Simulation summary

| crystal | symmetry | system | method | remark | result |
|---|---|---|---|---|---|
| the Σ19 (116)[1-10] symmetric tilt grain boundary in fcc Al | - | - | r²SCAN | not checked against measurements; a lower structure may exist | Griffith work of fracture to the crystal's plain, relaxed surfaces 1.64 J m⁻² |
| InGaZnO4 | P2/m | Re on Ga's site, Ga and Zn ordered in rows, charge +3, spin 1/2, about Cs symmetry, nucleus: Zn with 4 O at 1.91 to 2.10 Å, 3.34 Å from the atom with the most spin, mean of 2 alike | HSE06 | the isotropic part lacks core polarization | isotropic part of the zinc-67 hyperfine coupling 1.91 MHz; axial component (A∥ − A_iso)/2 of the ⁶⁷Zn hyperfine tensor 0.14 MHz |
| Mg-Ti co-doped wurtzite GaN with 12.5% Mg and 12.5% Ti on the cation sites | - | stress-free, one quasi-random Ga36Mg6Ti6N48 cell, single domain | PBEsol | not checked against measurements | C11 297 GPa; C12 128 GPa; C13 104 GPa; C33 292 GPa; C44 78 GPa |
| a free-standing (001) film of 6 cation layers cut from polar orthorhombic (Pca21) Hf0.5Zr0.5O2 | - | polar axis c, Hf and Zr in alternate planes, with 1 × (Cl⁻ added on the positive face and H⁺ added on the negative face) per 26 Å² cell | PBEsol on r2SCAN+rVV10 geometries | not checked against measurements; sensitive to the arrangement of H | vacuum level step across the film (positive-polarization side minus negative-polarization side) 0.41 eV |
| α-cristobalite SiO2(101) with 4.9 Si-CH3 per nm² | - | etch step (*O)3Si(CH3) + H2O(g) → (*O)2Si(CH3)(OH) + *OH (H2O breaking the Si-O back bond), 1.63 nm² cell | r2SCAN+rVV10 | - | product Si-O bond length (new bond) 1.66 Å; product O-H bond length (new bond) 0.97 Å |
| the gas-phase reaction Ru(Me-amd)2(CO)2 → Ru(Me-amd)2(CO) + CO | - | Me-amd: N,N'-dimethylacetamidinate | CCSD(T)//PBE0-D3(BJ) | the same calculation in ωB97M-V missed its lab check | ΔrH(298 K) 173.2 kJ mol⁻¹ |
| aqueous cleavage of the Si-C bond of Si(OH)3-C≡CH (a cluster model of a low-k film, as made or after a plasma) by HF2⁻ | - | 3 further explicit waters, etchant at 1 mol/L, an alternative to the lowest path found, associative path | PBE0-D3(BJ)/SMD//B3LYP-D4 | this method missed its lab check | overall free-energy barrier ΔG‡ (25 °C, largest climb from the reactants or any earlier minimum) 65.2 kJ mol⁻¹ |
| interstitial O in amorphous In-Zn oxide (In:Zn = 1:1) | - | at a site where it rests at charge 0 as a peroxide ion, with O bonded to Zn at 1.98 Å, Zn at 2.10 Å, In at 2.62 Å, and O bonded to Zn at 2.03 Å, In at 2.11 Å, Fermi level at the conduction band minimum, against ½O2 | HSE06 | a learned potential made the glass; not checked against measurements, and a related check on crystals missed; one site in one model | energy of formation for charge state 0 0.93 eV; energy of formation for charge state -2 -0.04 eV |
| HfO2/SiO2 on Si(001) | - | mean line of the regular O atoms inside the amorphous SiO2 on the channel's upper face in a stack | PBEsol on HSE06 geometries | one small model of the interface | σ(ΔEB) over atoms for O 1s (initial state) 0.16 eV |
| amorphous In-Ga mixed oxide with a molar In-to-Ga ratio of 3:1 | - | In atom (bonded to 5 O at 2.08 to 2.22 Å), defect-free, quenched sample 2 | r²SCAN | such values missed their lab check, which had only other elements; a learned potential made the glass | ¹¹⁵In quadrupole coupling C_Q (eQV_zz/h) 148 MHz; quadrupole asymmetry parameter η 0.21 |
| p(2×2)-O/Ir(111) (0.25 ML, fcc hollow) | - | C atom (bonded to O, and to Ir of the surface) of intact adsorbed Mo(CO)6, coverage 0.98 per nm² | r2SCAN on r2SCAN+rVV10 geometries | partly dissociated, with a bond stretched by over 18%; at best metastable, as a reacted form is lower; a bond of the surface opens | ground-state q_Bader(C) 0.95 e; atoms-in-molecules (AIM) charge on C with the core vacancy present and its charge counted 0.21 e; screening electrons gained by the adsorbate with the core hole (Bader count, which overstates charge transfer) 1.19 |
| gas-phase dissociation PtCp(OH) → PtCp + OH | - | - | r2SCAN-D4//ωB97X-D3(BJ) | not checked against measurements | ΔE_diss(0 K) 3.79 eV |
| gas-phase reaction La(iPr)3 → LaH(iPr)2 + propene | - | - | CCSD(T)//PBE0-D3(BJ) | not checked against measurements | ΔH_rxn at 298 K 108.2 kJ mol⁻¹ |
| hydroxylated α-Al2O3(0001), with 15.3 bridging OH per nm² | - | C atom (bonded to 3 H and Al; one of 3 alike) of intact adsorbed AlMe3, coverage 0.73 per nm² | r2SCAN on r2SCAN+rVV10 geometries | - | ground-state q_Bader(C) -0.71 e; atoms-in-molecules (AIM) charge on C with the core vacancy present and its charge counted -1.35 e; screening electrons gained by the adsorbate with the core hole (Bader count, which overstates charge transfer) 0.08; range (max − min) of C 1s shifts over like atoms in the initial-state approximation 0.15 eV |
| pristine Ru(0001) | - | reaction [C4H7O2]* + HfCp(NMe2)3 → NMe2* + [C4H7O2]Hf(C5H5)(NMe2)2* (HfCp(NMe2)3 = (cyclopentadienyl)tris(dimethylamido)hafnium) at a full inhibitor layer of butanoic acid (bound by nPrCOOH → C4H7O2* + ½ H2; 6.3 per nm²), 1.57 nm² cell, gas at 10 Pa | transition-state theory on r2SCAN+rVV10 | not checked against measurements; a surface atom is drawn up, over an unknown barrier; from a constrained structure, not a true saddle; the final products' energy is unknown; with estimated vibrations | log10 of the net turnover frequency in s⁻¹ at 150 °C, neglecting competing reactions -143.1; log10 of the net turnover frequency in s⁻¹ at 250 °C, neglecting competing reactions -117.1; log10 of the net turnover frequency in s⁻¹ at 350 °C, neglecting competing reactions -99.4 |
| hydrogenated amorphous silicon carbonitride (SiCN:H) with 39% H (modelled as Si36N22C28H54) | - | reaction Si-H + HCl → Si-Cl + H2 of one molecule with one Si-H bond, at one 1.5 Å bond picked for a low product, with the attacked Si bonded to 1 H, 1 N and 2 C, and the leaving H to 1 Si | r2SCAN+rVV10 | this method missed its lab check on reaction energies; the glass is a bond-switching model | overall reaction energy from the separated molecule and glass to the reacted glass and gaseous by-product (negative if exothermic) -1.23 eV |
| porous organosilicate glass (SiCOH) with two methyl groups to three Si (modelled as Si27C18O45H54) | - | reaction Si-O + HBr → Si-Br + H-O of one molecule with one Si-O bond, at one 1.63 Å bond picked for a low product, with the attacked Si bonded to 3 O and 1 C, and the leaving O to 2 Si at an angle of 151° to the bond | PBE0-D3(BJ) on r2SCAN+rVV10 geometries | the glass is a bond-switching model | calculated Eg(Γ) before the molecule arrives 7.77 eV; calculated Γ-point band gap of the supercell in the pre-reaction complex 7.53 eV; calculated supercell bandgap at the Γ point in the transition state 6.58 eV; calculated zone-centre energy gap of the cell at the product geometry 7.59 eV |
| hydrolytic Si–N scission mediated by aqueous H3PO4 in a Si(NH2)2(OH)-NHSiH3 cluster representing silicon nitride | - | 3 further explicit waters, etchant at 1 mol/L, associative path | r2SCAN-D4/SMD//B3LYP-D4 | this method missed its lab check; the change with temperature is unreliable; probably overstates the barrier, as another protonated group would leave first; ωB97M-V's Si-N barriers are far below those from measured etch rates | log10 of the reaction rate per bond in 1/s from the Eyring equation at 80 °C with 1 M etchant 6.5; log10 of the reaction rate per bond in 1/s from the Eyring equation at 160 °C with 1 M etchant 7.7 |
| otherwise H-saturated 4H-SiC(11-20) | - | reaction H(g) + NH2* → NH* + H2(g) (abstraction by a radical) at a surface Si atom, a neighbouring C bears H, 1.07 nm² cell | r2SCAN+rVV10 | - | ZPE correction to the activation barrier, relative to the adsorbed state -0.08 eV; zero-point energy correction to the transition-state energy relative to the separated reactants -0.03 eV; ZPE contribution to the adsorption energy of the precursor state before reaction 0.04 eV; ΔZPE of reaction (separated reactants → separated products) -0.09 eV |
| CO loss from Rh(CO)4* to give Rh(CO)3* and CO* on Rh(111) with a pre-existing adlayer of 4.0 CO per nm² | - | 1.01 nm² cell | harmonic transition-state theory on RPBE//rev-vdW-DF2 | - | base-10 logarithm of the per-site reverse rate constant in s⁻¹ at 300 °C and unit coverages 11.1 |
| gaseous GeFI3 | - | name: fluorotriiodogermane | r2SCAN-D4//ωB97X-D3(BJ) | this method's mean absolute error is over its lab check's limit | ionisation energy (vertical) 9.20 eV |
| adsorbate-free Si(001)-(2×1) | - | reaction AsH3(g) → AsH2* + H* (dissociative adsorption) at facing atoms of two dimer rows (bare Si and bare Si), 2.36 nm² cell | rev-vdW-DF2//r2SCAN+rVV10 | not checked against measurements | adsorption energy before reaction (negative if bound) -0.86 eV |
| gas-phase ligand-exchange reaction GeH4 + SiH3N(CH3)2 → GeH3N(CH3)2 + SiH4 | - | - | ωB97M-V//ωB97X-D3(BJ) | not checked against measurements | ΔrH(298 K) 46.3 kJ mol⁻¹; ΔG_rxn (100 °C, 1 bar) 47.5 kJ mol⁻¹; ΔG_rxn (200 °C, 1 bar) 47.7 kJ mol⁻¹; ΔG_rxn (300 °C, 1 bar) 47.8 kJ mol⁻¹; ΔG_rxn (400 °C, 1 bar) 47.9 kJ mol⁻¹ |
| amorphous SiO2 between TiN(001) electrodes with 1.7 more O per nm² | - | O atom (bonded to 2 Si at 1.62 to 1.71 Å with an angle of 96°; 2.6 Å from the defect's centre; 3.8 Å into the amorphous SiO2 from the electrode's outer plane) at interstitial O (2.0 Å into the amorphous SiO2 from the electrode's outer plane) in a stack | r2SCAN ΔSCF | atoms' shifts narrowly missed their lab check; one small model of the interface; the oxide's binding energies are probably too high | XPS binding energy of O 1s with respect to the Fermi level, calibrated to a single experimental line 531.34 eV |
| β-Si3N4(0001) with 6.0 NH2 and 6.0 NH per nm² | - | loss peak (mostly the N-H stretch of weakly hydrogen-bonded NH bonded to two Si) in the infrared difference spectrum (after less before, reacting groups only, field normal to the surface, 20 cm-1 line width) of the step N-H* + MoF6 → N-MoF5* + HF, 1.5 nm² cell | r2SCAN+rVV10 | not checked against measurements; the product may have lower forms | IR intensity loss per cell (equivalent single line of the same peak height) 22 km/mol |
| Hf–N bond cleavage in Hf(OH)3-NHHf(OH)3 (a cluster model of an oxidized hafnium nitride surface) by HCl in aqueous solution | - | 3 further explicit waters, etchant at 1 mol/L, its parts already together, a path on which the metal first binds the new group | ωB97M-V/SMD//B3LYP-D4 | this method missed its lab check; includes the metal's uptake of water; the metal may hold too few waters; forms with a further bridge, which can be much lower, were left out | Gibbs free energy of association of the separated reactants into the reactant complex at 25 °C -192.4 kJ mol⁻¹; first transition-state free energy referenced to the reactants at infinite separation (hafnium–chlorine bond formation, 25 °C) -170.4 kJ mol⁻¹; Gibbs free energy of the intermediate (bond intact, new non-water ligand on the metal) relative to the separated reactants at 25 °C -219.4 kJ mol⁻¹; ΔG‡(TS2) with respect to the separated reactants for Hf–N bond scission at 25 °C -156.8 kJ mol⁻¹; Gibbs energy ΔG of the post-reactive complex relative to the reactants at infinite separation (25 °C) -242.9 kJ mol⁻¹ |
| CuAu-I ordered In0.5Ga0.5As | - | Ga monovacancy, an ordered alloy, in its lowest form at each charge | HSE06 | not checked against measurements | ΔV_rel (q = -3, EF = EV) -13.2 Å³; V_rel (q = -3, EF = CBM) -63.1 Å³; strain derivative of the defect formation energy, dE_f/dε, for biaxial tension in the (001) plane, q = -3, EF at the VBM 127 meV/%; sensitivity of the formation energy to tensile strain along [100] of the tetragonal unit cell with transverse directions stress-free, charge state -3, EF = VBM 62 meV/% |
| the reaction HI* → H* + I* on Al-terminated θ-CuAl2(001) precovered with 10.9 F per nm² | - | 1.46 nm² cell | rev-vdW-DF2 | this method missed its lab check on clean surfaces' barriers; the surface itself rearranges; the layer has a lower arrangement that the search missed; counts from the reactant's rearranged layer; the top may be too high, as its layer is in a higher form than the reactant's; the search may have missed a lower arrangement of the layer; may include a further rebuilding of the surface; only an estimate, as no saddle converged; the top lies below the separated reactants or products | Ea,rev (from separately adsorbed products) 2.02 eV |
| Co at the Σ5 (310)[001] symmetric tilt grain boundary in fcc Cu | - | substituting for Cu 2.7 Å from the boundary plane, one solute atom per 0.81 nm² | r²SCAN | this method missed its lab check | segregation energy relative to a substitutional site in bulk Cu (negative = favorable segregation) 0.03 eV |
| amorphous In-Ga-Zn oxide (In:Ga:Zn = 10:1:1) | - | O atom (bonded to 4 In at 2.13 to 2.39 Å), defect-free, quenched sample 4 | HSE06 on r2SCAN geometries | such values missed their lab check; a learned potential made the glass | C_Q(¹⁷O) 1.15 MHz |
| electron-impact ion-pair formation from gas-phase BF(OH2) giving B(OH2)⁺ and F⁻ | - | - | B2GP-PLYP-D3(BJ)//ωB97X-D3(BJ) | not checked against measurements; the neutral has a lower form | 0 K thermochemical limit for the reaction 10.49 eV |
| step in which adsorbed CH3CCCCH and adsorbed O react to give adsorbed CH2CCCCH and adsorbed OH on Mo(110) | - | - | rev-vdW-DF2 | - | d(C–H) at the transition state for the bond being cleaved 1.50 Å; hydrogen-oxygen distance in the activated complex (bond being formed) 1.17 Å; magnitude of the imaginary frequency at the transition state in the rigid-slab approximation 1110 cm-1; Bader charge on the adsorbate in the transition state (net) -2.69 e; ΔE_ZPE‡ for the forward reaction -0.15 eV |